First-principles data

Crystal  Space group  expt.  Method  Optical birefringence  Real part of the refractive index
monoclinic TlAgV₂O₆  No. 15  -  HSE06, of the electrons alone, at long wavelengths  0.093  1.967
SrNb2O4  Pbcm  -  HSE06, of the electrons alone, at long wavelengths  1.090  2.757
triclinic Ca₅Ge₃O₁₁  No. 2  -  r2SCAN, of the electrons alone, at long wavelengths  0.031  1.777
orthorhombic AlVMoO₇  No. 62  -  r2SCAN, of the electrons alone, at long wavelengths  0.229  1.850
hexagonal Y₂Si₃O₉  No. 193  -  r2SCAN, of the electrons alone, at long wavelengths  0.013  1.692
orthorhombic yttrium chromite  No. 62  -  HSE06, on the structure from r2SCAN, of the electrons alone, at long wavelengths  0.034  2.144
Hf3TiO8  I-42m  -  HSE06, of the electrons alone, at long wavelengths  0.107  2.156
monoclinic lutetium calcium oxyborate  No. 8  -  r2SCAN, of the electrons alone, at long wavelengths  0.037  1.743
monoclinic calcium tungstate  No. 13  CaWO4 (scheelite, I41/a): size of the birefringence 0.017 (single crystal, natural gem mineral), refractive index 1.918 (at 589 nm)  r2SCAN+U, of the electrons alone, at long wavelengths  0.085  1.968
hexagonal AuScO₂  No. 194  -  r2SCAN, of the electrons alone, at long wavelengths  0.265  2.572
ScGa(BO3)2  R-3  -  r2SCAN, of the electrons alone, at long wavelengths  0.083  1.889
trigonal TiW₂O₈  No. 164  -  r2SCAN, of the electrons alone, at long wavelengths  0.163  2.066
Nd6OsO12  R-3  -  HSE06, on the structure from r2SCAN, of the electrons alone, at long wavelengths  0.066  2.107
monoclinic Nd₂NiCoO₆  No. 14  -  HSE06, on the structure from r2SCAN, of the electrons alone, at long wavelengths  0.044  2.778